DFT results

| Formula | Symmetry | Case | Method | Remark | Result |
|---|---|---|---|---|---|
| adlayer of tmm on Ru(0001) | - | 1.02 nm² cell, tmm: trimethylenemethane | r²SCAN+rVV10//rev-vdW-DF2 | a forced packing, past saturation | average formation energy per adsorbate at a coverage of 5.9 nm⁻², relative to gas-phase CH₄ and H₂ 4.80 eV |
| hydroxylated monoclinic ZrO₂(1̄11) facet bearing 4.5 bridging OH groups per square nanometer | - | reaction Hf(OtBu)4 → Hf(OtBu)3* + OtBu* (Hf(OtBu)4 = tetrakis(tert-butoxo)hafnium), 1.33 nm² cell | ωB97M-V//r²SCAN+rVV10 | not checked against measurements | reaction energy from the separated reactants to the adsorbed products -2.21 eV |
| a-InGaZnO₄ (cooling rate 270 K/ps) | - | O atom (bonded to 3 Ga at 1.89 to 1.94 Å), defect-free, quenched sample 1 | r²SCAN with semicore states | such values missed their lab check; a learned potential made the glass | nuclear quadrupole coupling constant C_Q of ¹⁷O 4.87 MHz |
| clean NiSi(010) (Pnma setting, b the shortest axis) | - | surface Ni atom (bonded to H and 4 Si; 0.1 Å above the adsorbate-free surface's top heavy atom) beside reacted SiH2I2 (split into SiH2 (on Ni and Si), I (on Ni) and I (on Si)), coverage 0.89 per nm² | PBEsol ΔSCF on r²SCAN+rVV10 geometries | its lab check passed, but had no case like this; the thin slab distorts; the surface is metastable, as it has a lower form; other products may be lower | Ni 2p3/2 core-level shift with respect to the substrate line -0.72 eV |
| In-Ga-Zn oxide (amorphous, 10:1:1 metal atomic ratio) | - | In atom (bonded to 5 O at 2.01 to 2.30 Å), defect-free, quenched sample 3 | HSE06 on r²SCAN geometries | such values missed their lab check, which had only other elements; a learned potential made the glass | ¹¹⁵In quadrupolar coupling constant C_Q -356 MHz |
| amorphous SiO2 with 4.1 OH per nm² | - | reaction O-H* + HfCl4 → O-HfCl3* + HCl at a full inhibitor layer of trimethoxy(propyl)silane (bound by Si(nPr)(OMe)3 + H* → SiC5H13O2* + CH4O; 2.8 per nm²), 1.45 nm² cell, gas at 10 Pa | transition-state theory on ωB97M-V//r²SCAN+rVV10 | not checked against measurements; an unconfirmed saddle; one patch of a glass that a learned potential made; the slab has a lower form; with estimated vibrations | Arrhenius E_a of the reaction from the adsorbed state at 250 °C 0.90 eV; log10(k/s⁻¹) from the adsorbed state at 250 °C 4.4; base-10 logarithm of the reverse rate coefficient in s⁻¹ at 250 °C 9.8; base-10 logarithm of the reactive sticking coefficient, 250 °C -4.4 |
| Si-Br acid hydrolysis of SiH(SiH₃)₂-Br with H₃O⁺ (halogen-etched Si cluster model, aqueous) | - | 3 further explicit waters, etchant at 1 mol/L, associative path | r²SCAN-D4/SMD//B3LYP-D4 | this method missed its lab check; the change with temperature is unreliable; probably too high, as the hydronium must stay beside the bond | per-bond log10 TST rate (rate in s⁻¹) for 1 M etchant at T = 80 °C 3.1; per-bond log10 TST rate (rate in s⁻¹) for 1 M etchant at T = 160 °C 3.1 |
| β-Si₃N₄(0001) with NH₂ and NH coverages of 6.0 and 6.0 nm⁻² | - | band of the symmetric N-H stretch of weakly hydrogen-bonded NH2 bonded to Si (2 modes per cell) at the reacting site before the step N-H* + SiMe3Cl → N-SiMe3* + HCl, 1.5 nm² cell | r²SCAN+rVV10 | such values missed their lab check in r2SCAN+rVV10; rough for a hydrogen-bonded group | anharmonic vibrational frequency in the Morse approximation 3339 cm-1 |
| La–Sc co-doped polar o-phase Hf₀.₅Zr₀.₅O₂ (Pca2_1) with La on 6.25% and Sc on 6.25% of cation sites, compensated by vacancies on 3.12% of O sites | - | stress-free, one quasi-random Hf14Zr14La2Sc2O62 cell, single domain, axis 1 the long one and 3 along the polarization as counted from fluorite | r²SCAN+rVV10 | not checked against measurements; the polar phase is strongly distorted | d33 piezoelectric coefficient -1.1 pm/V; d31 piezoelectric coefficient 2.8 pm/V; d32 piezoelectric coefficient -3.0 pm/V; d15 piezoelectric coefficient 4.3 pm/V; d24 piezoelectric coefficient 11.4 pm/V; d33,f of a substrate-clamped film along the c axis -1.32 pm/V |
| hexagonal WSe₂ (2H, P63/mmc) with 12.5% Ta occupancy of the W site (2.0×10²¹ Ta atoms/cm³) | - | bulk layered crystal, periodic array of neutral dopants, at the undoped r2SCAN+rVV10 lattice, no spin-orbit coupling | LAK on r²SCAN+rVV10 geometries | the same calculation in HSE06 missed its lab check; the sampled k-points may miss some valleys | optical effective mass of holes m*_opt 0.906 m_0; intraband plasma frequency 1.75 eV |
| non-crystalline SiC hydrogenated to 42 at.% H (cell formula Si₄₀C₄₄H₆₀) | - | reaction Si-C + H2O → Si-OH + H-C of one molecule with one Si-C bond, at one 1.92 Å bond picked for a low transition state, with the attacked Si bonded to 1 H and 3 C, and the leaving C to 4 Si at angles of 82°, 110° and 130° to the bond | r²SCAN+rVV10 | the glass is a bond-switching model | ZPE(pre-reaction complex) − ZPE(free molecule) − ZPE(empty glass) 0.06 eV; ΔE_ZPE for the reaction (starting from the free gas and the empty glass) 0.10 eV |
| c-HfO₂ (111) slab in vacuum (Fm-3m, 4 cation layers) | - | bare, held to its symmetry | r²SCAN+rVV10 | not checked against measurements; keeps its phase only while its symmetry is held | bond length averaged over cation layer 1 as counted from each of the two surfaces 2.182 Å; bond length averaged over cation layer 2 as counted from each of the two surfaces 2.179 Å |
| In-Ga-Zn oxide (amorphous, 5:1:3 metal atomic ratio) | - | Zn atom (bonded to 4 O; 2.94 Å from the defect) at interstitial H (charge -1; as H on metal; nearest metals Zn at 1.6 Å, Zn at 1.7 Å, Zn at 2.9 Å, In at 2.9 Å and Ga at 3.0 Å) | HSE06 on r²SCAN geometries | such values missed their lab check; a learned potential made the glass; usually not the lowest form at this charge | ⁶⁷Zn NMR quadrupolar coupling parameter C_Q -23.0 MHz |
| 10-cation-layer free-standing (112̄0) slab of hexagonal wurtzite AlN (P63mc) | - | bare | one-shot HSE06 on r²SCAN+rVV10 orbitals and geometries | this method missed its lab check; the k-mesh can miss a band edge | ionisation potential from the bulk valence band maximum averaged over the two faces 6.79 eV |
| bare Ge(100) surface with buckled (asymmetric) dimers ordered p(2×2) | - | reaction Hf(NMe2)4 → Hf(NMe2)3* + NMe2* (dissociative adsorption), 1.28 nm² cell | rev-vdW-DF2//r²SCAN+rVV10 | not checked against measurements | E_ads before reaction (negative = bound) -2.25 eV; energy of the product relative to the separated reactants -1.93 eV |
| bare (100) face of TiN | - | reaction Ru(tmm)(CO)3 → Ru(tmm)(CO)2* + CO* (Ru(tmm)(CO)3 = tricarbonyl(trimethylenemethane)ruthenium) at a full inhibitor layer of butanethiol (bound by BuSH → C4H9S* + ½ H2; 5.6 per nm²), 1.78 nm² cell, gas at 10 Pa | transition-state theory on r²SCAN+rVV10 | not checked against measurements; from a constrained structure, not a true saddle; its electronic state is in doubt; the final products' energy is unknown; the inhibitors move aside, over an unknown barrier; the reference layer relaxed to a lower form; with estimated vibrations | log10 of net reaction events per site per second at 150 °C, disregarding competing reactions -68.3; log10 of net reaction events per site per second at 250 °C, disregarding competing reactions -55.7; log10 of net reaction events per site per second at 350 °C, disregarding competing reactions -47.1 |
| reaction Ge(GeH₃)(OH)₂-GeH₃ + H₂F₃⁻ (Ge-Ge cleavage, aqueous, Ge cluster model) | - | 3 further explicit waters, etchant at 1 mol/L, associative path | ωB97M-V/SMD//B3LYP-D4 | this method missed its lab check; the change with temperature is unreliable; ωB97M-V's barriers for Ge and SiGe are far above those from measured etch rates | ΔG‡(80 °C, largest rise from reactants or any earlier minimum) 129.8 kJ/mol; per-bond log10 TST rate (rate in s⁻¹) for 1 M etchant at T = 80 °C -6.3 |
| reaction CH₃COOH + Si(OH)(NH₂)₂(NHSiH₃) → Si(OH)(NH₂)₂(OC(O)(CH₃)) + SiH₃(NH₂) in aqueous solution | - | undissociated molecules at 1 mol/L in pure water, no explicit solvent | ωB97M-V/C-PCM//B3LYP-D4 | checked against only a few measurements | ΔG at 25 °C -26.8 kJ/mol |
| Si(110) surface with each topmost Si atom bonded to one F atom | - | etch step (*Si)(*SiF)2SiF + HF(g) → (*SiF)2SiF2 + *SiH (HF breaking the Si-Si back bond), 1.25 nm² cell | transition-state theory on HSE06-D3(BJ)//r²SCAN+rVV10 with a ωB97M-V cluster correction | r2SCAN+rVV10 missed its lab check on barriers | log10 reaction rate (s⁻¹ per free site, from gas, 1 Torr, 25 °C) -22.3; log10 reaction rate (s⁻¹ per free site, from gas, 1 Torr, 250 °C) -11.4; log10 reaction rate (s⁻¹ per free site, from gas, 1 Torr, 600 °C) -5.5; log base 10 of the per-second reaction rate constant of the adsorbed species at 25 °C -15.6 |
| amorphous oxide of Ga and Zn in the atomic ratio 2:1 | - | O atom (neighbours Ga at 1.80 Å (which has 4 O), Ga at 1.85 Å (4 O), Zn at 2.00 Å (4 O); 3.36 Å from the defect) at an O vacancy (charge +2; the missing O was bonded to 2 Ga and 1 Zn; nearest metals Zn at 2.6 Å, Ga at 2.9 Å, Ga at 3.0 Å, Ga at 3.1 Å and Ga at 3.2 Å) | HSE06 on r²SCAN geometries | such values missed their lab check; a learned potential made the glass | nuclear quadrupole coupling constant C_Q of ¹⁷O 3.80 MHz; quadrupole asymmetry parameter η 0.79 |
| 4H-carborundum | No. 186 | interstitial B, 4H polytype, charge +3, no free-carrier scattering, 1e20 defects/cm³, averaged over directions | PBEsol (partly with r²SCAN force constants) + T-matrix and Boltzmann transport | the same calculation in r2SCAN missed its lab check on dopants that give free carriers; the defect's scattering is probably a little low; from a small supercell, whose images affect the defect strongly | reduction in lattice thermal conductivity at 300 K 28 %; 300 K thermal resistivity rise due to defects 0.90 m K/kW |
| near-interface Si dangling bond backed by three O, SiO₂ on Si₀.₇₅Ge₀.₂₅(110) strained to Si | - | 4.3 Å into the amorphous SiO2 from interface 2, total charge 0, reaction: Si• + NH3 → Si-NH2 + H | hybrid DFT (HSE06) | one path at one site in one model; the bonds that change differ from those named; an end point may not be fully relaxed; the products have a lower arrangement; not checked against measurements | energy of the transition state relative to the final state 0.38 eV |
| insertion reaction MoO₂I₂ + SiF₂ → MoO₂(SiF₂I)I in the gas phase | - | - | PW6B95-D3(BJ)//ωB97X-D3(BJ) | the same calculation in ωB97M-V missed its lab check on transition metals' reaction enthalpies; a species has a lower, rearranged form | molar reaction enthalpy Δ_rH at T = 298 K -84.7 kJ/mol |
| gas-phase reaction Si(CH3)3(NHSi(CH3)3) + SiH(NH2)3 → SiH(CH3)3 + Si(CH3)3(NHSi(NH2)3) | - | second reactant: a molecular model of a hydride on nitride; surface modeled: silicon nitride | ωB97X-D3(BJ) | - | entropy of activation at 298 K and 1 bar (singlet pathway, from separated reactants) -228.8 J/(mol K); change in zero-point energy on going from the free reactants to the singlet transition state 13.9 kJ/mol |